{"formula": "pristine RuAl(110)", "case": "surface Ru atom (bonded to 6 Al and 4 Ru, and to C and Pt of the adsorbate; 0.2 Å above the adsorbate-free surface's top heavy atom) beside reacted Pt(MeCp)Me3 (split into C8H12Pt (on Al and Ru), CH3 (on Al and Ru) and H (on Ru)), coverage 1.00 × 10¹⁴ cm⁻²", "xc": "r2SCAN ΔSCF on r2SCAN+rVV10 geometries", "remark": "its lab check passed, but had no case like this; other products may be lower", "ΔBE(Ru 3d5/2) vs. the substrate peak [eV]": 0.33, "initial-state Ru 3d5/2 chemical shift referenced to the substrate signal [eV]": 0.42, "final-state relaxation term in BE(Ru 3d5/2) − BE(substrate Ru 3d5/2) [eV]": -0.09}